Simulation summary

an O vacancy with added N near the interface of amorphous Al2O3 on amorphous InGa3Zn2O8 (0.8 Å into the amorphous InGa3Zn2O8 from interface 2) was studied in HSE06 (remark: one site in one model; the glass itself may hold the carrier; the passivant doesn't stay bonded at the defect; includes a wider rearrangement of the stack; an unsure charge correction; this method missed its lab check), where its (+4/+1) charge transition level above the a-InGa$_{3}$Zn$_{2}$O$_{8}$ VBM equals 1.97 eV.
nitrogen substituting for oxygen near the interface of amorphous HfO$_{2}$ on amorphous InGa$_{3}$Zn$_{2}$O$_{8}$ (0.6 Å into the amorphous InGa3Zn2O8 from interface 1) was studied in TASK (remark: one site in one model; a metastable level in HSE06; the glass itself may hold the carrier; includes a wider rearrangement of the stack; an unsure charge correction; the same calculation in HSE06 missed its lab check), where its (+5/+4) charge transition level above the a-InGa$_{3}$Zn$_{2}$O$_{8}$ VBM equals 2.12 eV.